DFT results

compound & space group & theory & result \\
\hline
Rh$_{2}$CaO$_{6}$ & P$\bar{3}$1m & r2SCAN + spin-orbit coupling & m$_{orb}$(O) for M ∥ [120] 0.009 Bohr magnetons; Rh orbital magnetic moment (spin quantization axis along [0.55 0 1]) 0.030 Bohr magnetons; O orbital magnetic moment (spin quantization axis along [0.55 0 1]) 0.011 Bohr magnetons \\
In$_{3}$PtY$_{3}$Si$_{2}$ & P$\bar{6}$2m & r2SCAN meta-GGA & main component V$_{zz}$ of the EFG tensor at Pt 1.31 ×10²¹ V/m²; η$_{Q}$(Pt) 0.00 \\
AgMnLaGe$_{2}$ & I$\bar{4}$m2 & r2SCAN + spin-orbit coupling & manganese orbital moment m$_{orb}$ for S ∥ c 0.009 Bohr magnetons; silver orbital moment m$_{orb}$ for S ∥ c 0.005 Bohr magnetons; m$_{orb}$(Mn) for M ∥ a 0.009 Bohr magnetons \\
GaIr$_{3}$Sc$_{2}$ & P6$_{3}$/mmc & r2SCAN meta-GGA & main component V$_{zz}$ of the EFG tensor at Ir -28.8 ×10²¹ V/m²; η$_{Q}$(Ir) 0.77 \\